Simulation summary

1. OSG network (SiCOH) of composition Si22C22O33H66 with as many CH3 groups as silicon atoms, reaction Si-O + H2O → Si-OH + H-O of one molecule with one Si-O bond, single site chosen for a low-energy transition state: bond length 1.62 Å, Si under attack with 3 O and 1 C neighbors, departing O with 2 Si neighbors and a bond angle of 152°: rev-vdW-DF2 on r²SCAN+rVV10 geometries (remark: the same calculation in r2SCAN+rVV10 missed its lab check on reaction energies; the glass is a bond-switching model) reaction energy (from the free gas and the empty glass, negative if favourable) 0.04 eV
2. [SbCl3(OH)2]2- (solvent: water), singlet complex with a distorted square-pyramidal structure: ωB97M-V/SMD//B3LYP-D4 with no outer waters lowest Wiberg bond order from Sb to Cl 0.17, highest Wiberg bond order from Sb to Cl 0.47, lowest Wiberg bond order from Sb to hydroxide 0.64, highest Wiberg bond order from Sb to hydroxide 0.68
3. an O vacancy near the interface of amorphous HfO2 on amorphous In3GaZn2O8, 6.3 Å into the amorphous In3GaZn2O8 from interface 2, total charge 0, reaction: the O vacancy + H2 → 2 H on its cations: RPBE (remark: one path at one site in one model; may include a change elsewhere in the stack; not checked against measurements) forward barrier 0.72 eV, reverse barrier 0.85 eV, reaction energy (final less initial state) -0.12 eV
4. SiClI(ads) → SiI(ads) + Cl(ads) on Si-terminated tetragonal WSi2(112): optB88-vdW//rev-vdW-DF2 (remark: the same calculation in rev-vdW-DF2 missed its lab check) activation barrier from the adsorbed reactant 0.32 eV